Compound & Case & Theory & Remark & Result \\
\hline
regular near-interface Si-Si bond in a nitrided-SiO2/Si(001) stack & 1.2 Å into the Si from interface 1, total charge +1, reaction: Si-H-Si → Si-Si + H on a nearby anion & HSE06 + transition-state theory with a kT/h prefactor & one path at one site in one model; not checked against measurements & log10 of the zero-point-corrected forward rate per second (at 125 °C) -12.8; log10 of the zero-point-corrected forward rate per second (at 400 °C) -2.1; log10 of the zero-point-corrected reverse rate per second (at 125 °C) -6.4; log10 of the zero-point-corrected reverse rate per second (at 400 °C) 1.7 \\
Si dangling-bond centre with three Si neighbours near the interface of SiO2 and Si0.75Ge0.25(001) strained to Si & 0.8 Å into the Si0.75Ge0.25 from interface 2, total charge 0, reaction: Si• + NH3 → Si-NH2 + H & HISS + transition-state theory with a kT/h prefactor & one path at one site in one model; the bonds that change differ from those named; the released atom ends up bonded, not free; not checked against measurements & log10 of the zero-point-corrected forward rate per second (at 125 °C) -7.7; log10 of the zero-point-corrected forward rate per second (at 400 °C) 1.0 \\
O vacancy near the SiO2/4H-SiC interface on the polar basal-plane faces & 0.9 Å into the amorphous SiO2 from interface 1, the Si face, (0001), of 4H-SiC against SiO2, total charge 0, reaction: Si-Si + H2 → Si-H + H-Si & r²SCAN + transition-state theory with a kT/h prefactor & one path at one site in one model; may include a change elsewhere in the stack; not checked against measurements & log10 of the zero-point-corrected forward rate per second (at 125 °C) -5.2; log10 of the zero-point-corrected forward rate per second (at 400 °C) 2.4; log10 of the zero-point-corrected reverse rate per second (at 125 °C) -15.3; log10 of the zero-point-corrected reverse rate per second (at 400 °C) -3.6 \\